Calculated properties

InGaZnO4 in P2/m, Zn on the Ga site (Zn_Ga), Ga and Zn ordered in rows, charge 0, spin 1/2, about Cs symmetry, nucleus: O with 3 Zn at 1.98 to 1.99 Å and 1 Ga at 2.00 Å, 2.62 Å from the atom with the most spin by hybrid DFT (HSE06) => net p-electron spin within the atom's projector augmented-wave sphere 0.076 electrons